Simulation summary

[PBE0-D3(BJ) on r2SCAN+rVV10 geometries] Si32P4O74 supercell representing PSG with Si/P = 8, reaction P-O + H2O → P-OH + H-O of one molecule with one P-O bond, at one 1.58 Å bond picked for a low transition state and for a low product, with the attacked P bonded to 4 O, and the leaving O to 1 P and 1 Si at an angle of 147° to the bond (remark: not checked against measurements; the glass is a bond-switching model): energy of the molecule beside the bond before it reacts (relative to the free gas and the empty glass) = -0.48 eV
[r2SCAN+rVV10] ordinary-density a-SiO2 constructed with a bond-switching algorithm, reaction Si-O + NH3 → Si-NH2 + H-O of one molecule with one Si-O bond, one bond selected for low E_TS, r = 1.63 Å, CN(attacked Si) = 4 O, CN(leaving O) = 2 Si, θ(Si–O–Si) = 131° (remark: not checked against measurements; the glass is a bond-switching model): energy of the molecule beside the bond before it reacts (relative to the free gas and the empty glass) = -0.56 eV
[r2SCAN+rVV10] hydrogenated amorphous silicon nitride (SiN:H) with 20% H (modelled as Si44N62H26), reaction Si-N + NH3 → Si-NH2 + H-N of one molecule with one Si-N bond, at one 1.79 Å bond picked for a low transition state and for a low product, with the attacked Si bonded to 1 H and 3 N, and the leaving N to 1 H and 2 Si at angles of 109° and 136° to the bond (remark: not checked against measurements; the glass is a bond-switching model; includes a lasting rearrangement of the glass): energy of the molecule beside the bond before it reacts (relative to the free gas and the empty glass) = -0.51 eV
[r2SCAN+rVV10] hydrogenated amorphous silicon carbonitride (a-SiCN:H, 39 at.% H, Si36N22C28H54 cell), reaction Si-CH3 + H2 → Si-H + CH4 of one molecule with one Si-CH3 bond, one representative site: d(Si–C) = 1.88 Å, attacked Si neighbors 4 C, leaving C neighbors 3 H + 1 Si, ∠Si–C–X = 107°, 113°, 115° from this bond (remark: not checked against measurements; the glass is a bond-switching model): energy of the molecule beside the bond before it reacts (relative to the free gas and the empty glass) = -0.11 eV
[rev-vdW-DF2 on r2SCAN+rVV10 geometries] methylated silica glass (SiCOH) with equal numbers of methyl groups and Si atoms (simulation cell Si22C22O33H66), reaction Si-O + H2O → Si-OH + H-O of one molecule with one Si-O bond, at one Si–O–Si linkage of 152°, 1.62 Å breaking bond selected for a low-energy saddle point, target Si bonded to 3 O and 1 C, leaving O to 2 Si (remark: not checked against measurements; the glass is a bond-switching model): energy of the molecule beside the bond before it reacts (relative to the free gas and the empty glass) = -0.11 eV
[PBE0-D3(BJ) on r2SCAN+rVV10 geometries] Si4O5N2 glass, reaction Si-N + NH3 → Si-NH2 + H-N of one molecule with one Si-N bond, one representative 1.71 Å bond, attacked Si coordinated by 1 O and 3 N, leaving N by 3 Si at 113° and 119° to that bond (remark: not checked against measurements; a learned potential made the glass; other bonds change too): energy of the molecule beside the bond before it reacts (relative to the free gas and the empty glass) = -0.57 eV
[r2SCAN on r2SCAN+rVV10 geometries] Si27C18O45H54 model of porous organosilicate glass (SiCOH) with two methyls for every three silicon atoms, reaction Si-CH3 + NH3 → Si-NH2 + CH4 of one molecule with one Si-CH3 bond, attack at the Si of one SiO3C1 unit, 1.84 Å bond taken as typical, leaving C attached to 3 H and 1 Si at 111°, 111° and 112° to this bond (remark: not checked against measurements; the glass is a bond-switching model): energy of the molecule beside the bond before it reacts (relative to the free gas and the empty glass) = -0.14 eV
[r2SCAN on r2SCAN+rVV10 geometries] hydrogenated amorphous silicon-carbon alloy (a-SiC:H) with 42 at.% H (model composition Si40C44H60), reaction Si-Si + NH3 → Si-NH2 + H-Si of one molecule with one Si-Si bond, one representative bond, r = 2.31 Å, attacked atom Si (neighbors H ×1, C ×2, Si ×1), leaving atom Si (neighbors C ×2, Si ×2, angles to the bond 103°/113°/114°) (remark: not checked against measurements; the glass is a bond-switching model): energy of the molecule beside the bond before it reacts (relative to the free gas and the empty glass) = 0.16 eV
[r2SCAN on r2SCAN+rVV10 geometries] BPSG with an atomic ratio B:P:Si = 3:2:14 (modeled as Si28B6P4O75), reaction P=O + HF → P(F)-OH of one molecule with one P=O bond, at one 1.46 Å bond picked for a low transition state and for a low product, with the attacked P bonded to 4 O, and the double bond's O to 1 P (remark: not checked against measurements; the glass is a bond-switching model): energy of the molecule beside the bond before it reacts (relative to the free gas and the empty glass) = -0.39 eV
[PBE0-D3(BJ) on r2SCAN+rVV10 geometries] Si-rich a-SiN:H with 13 at.% H (Si52N56H16 model), reaction Si-H + H2O → Si-OH + H2 of one molecule with one Si-H bond, at one 1.49 Å bond picked as typical, with the attacked Si bonded to 1 H, 1 N and 2 Si, and the leaving H to 1 Si (remark: not checked against measurements; the glass is a bond-switching model): energy of the molecule beside the bond before it reacts (relative to the free gas and the empty glass) = -0.70 eV
[rev-vdW-DF2 on r2SCAN+rVV10 geometries] OSG network (SiCOH) of composition Si32C16O48H32 whose bridging units are 25% CH2, reaction Si-C + NH3 → Si-NH2 + H-C of one molecule with one Si-C bond, attack at the Si of one SiO2C2 unit, 1.87 Å bond taken as typical, leaving C attached to 2 H and 2 Si at 109°, 110° and 111° to this bond (remark: not checked against measurements; the glass is a bond-switching model): energy of the molecule beside the bond before it reacts (relative to the free gas and the empty glass) = -0.42 eV
[r2SCAN on r2SCAN+rVV10 geometries] Si40O40N18C10H14 model of amorphous SiOCN with 11 at.% hydrogen, reaction Si-C + H2 → Si-H + H-C of one molecule with one Si-C bond, one site picked for a low-lying product, d(Si–C) = 1.98 Å, attacked Si bound to 3 O + 1 C, leaving C to 2 H + 2 Si, ∠Si–C–X = 101°, 102°, 140° (remark: not checked against measurements; the glass is a bond-switching model): energy of the molecule beside the bond before it reacts (relative to the free gas and the empty glass) = -0.05 eV